First-principles data

IrAgZn4 [C2/m] | r2SCAN | average partial charge on iridium by Bader partitioning -0.96 e | average partial charge on silver by Bader partitioning -0.32 e | average partial charge on zinc by Bader partitioning 0.32 e
Ca2Pd2Ge [Fdd2] | r2SCAN | principal component of the electric field gradient at the calcium site -2.66 ×10²¹ V/m² | quadrupole asymmetry parameter for calcium 0.76 | magnitude of CQ(Ca) 2.63 MHz | position of the highest-frequency peak in the calcium NQR spectrum 0.529 MHz | principal component of the electric field gradient at the germanium site -3.06 ×10²¹ V/m² | quadrupole asymmetry parameter for germanium 0.71
C19H13BF2N2O2 [Cc] | r2SCAN | r²SCAN energy gap without spin-orbit interaction 1.82 eV
Fe2Ni6Cu [C2/m] | r2SCAN | orbital-resolved DOS at EF for Fe 3d (eV⁻¹ per Fe atom) 0.49 | orbital-resolved DOS at EF for Ni 3d (eV⁻¹ per Ni atom) 0.68 | orbital-resolved DOS at EF for Cu 3d (eV⁻¹ per Cu atom) 0.16
C15 NbCo2 [Fd-3m] | r2SCAN | d ln M/d ln V 1.22 | bulk modulus B 211 GPa
C9H9N5O3 [Cc] | r2SCAN+rVV10 | formation energy -0.07 eV per atom
RbSn4S8 [C2/m] | r2SCAN+rVV10 | atomic volume 29.8 Å³ per atom
VNiRuPt [Pmmm] | r2SCAN | V-site μ_spin magnitude (incl. SOC) 0.90 Bohr magnetons | Ni-site μ_spin magnitude (incl. SOC) 0.67 Bohr magnetons | Ru-site μ_spin magnitude (incl. SOC) 0.80 Bohr magnetons | Pt-site μ_spin magnitude (incl. SOC) 0.19 Bohr magnetons | total ms (with SOC) 0.63 μB per formula unit
Rh2IrSe6 [C2/m] | r2SCAN | formation energy -0.47 eV per atom
C22H28CuN2O10 [P-1] | r2SCAN+rVV10 | calculated band-gap energy 1.76 eV
YFe10Si2 [Immm] | r2SCAN | principal component of the electric field gradient at the yttrium site 5.36 ×10²¹ V/m² | quadrupole asymmetry parameter for yttrium 0.82 | principal component of the electric field gradient at the silicon site -3.11 ×10²¹ V/m² | quadrupole asymmetry parameter for silicon 0.64
AgSbSe2 [C2/c] | r2SCAN+rVV10 | pressure coefficient of the band gap dE_g/dP -297 meV/GPa | calculated volumetric deformation potential of the energy gap 7.91 eV | bulk modulus B 26.6 GPa
CaLaMnCrO6 [Pc] | r2SCAN+U | shear elastic modulus 105 GPa | tensile modulus 266 GPa | Poisson ratio (ν) 0.27 | calculated density 5.73 g cm⁻³ | bulk modulus B 191 GPa | Ranganathan–Ostoja-Starzewski anisotropy index 0.03
Ag5CdCl12 [P-1] | r2SCAN+rVV10 shifted to the HSE06 gap | calculated energy difference ΔE (absorption onset minus band gap) 0.02 eV | optical absorption edge at 10 μm⁻¹ (direct transitions only) 1.60 eV | α_direct at λ = 589 nm 7.9 per μm | limiting efficiency of a 0.5-micrometre-thick solar cell based on the direct absorption spectrum 32.1 %
PdSbO4 [P2/c] | HSE06 | size of the largest magnetic moment inside any palladium atomic sphere 0.60 Bohr magnetons
Gd2Ru2Ir3B4 [Fmmm] | r2SCAN | atomic volume 13.8 Å³ per atom
Mg3PdZn2 [P4/mmm] | r2SCAN | average partial charge on magnesium by Bader partitioning 1.56 e | average partial charge on palladium by Bader partitioning -1.86 e | average partial charge on zinc by Bader partitioning -1.41 e
Ti2PdCu [I4/mmm] | r2SCAN | DOS at the Fermi level 0.74 per eV per atom
IrBr2Cl6 [C2/c] | r2SCAN+rVV10 | net spin moment 0.00 Bohr magnetons per atom
TaVIrPt [Pmmm] | r2SCAN | avg. Im ε_inter for λ from 800 to 2500 nm 34
V7O13 [P1] | r2SCAN+U | Pugh's ratio B/G 2.01 | speed of sound (longitudinal) 8.39 km s⁻¹ | transverse acoustic velocity 4.59 km s⁻¹ | vm 5.12 km s⁻¹ | Debye temperature (ΘD) 706 K | minimum lattice thermal conductivity κ_min 2.1 W m-1 K-1
BiCrSnO6 [P4_2nm] | r2SCAN+U | in-plane (ab) electron effective mass 0.32 m_0 | me* along c 0.34 m_0
Ca3Au4Al7 [C2/m] | r2SCAN | average Bader volume of Ca 13.4 Å^3 | average Bader volume of Au 35.3 Å^3 | average Bader volume of Al 13.0 Å^3
Mg2Pd6BP [P-1] | r2SCAN | second-order elastic constant C24 5.4 GPa | second-order elastic constant C25 -22.8 GPa | second-order elastic constant C26 -9.2 GPa | second-order elastic constant C34 1.4 GPa | second-order elastic constant C35 3.0 GPa | second-order elastic constant C36 0.4 GPa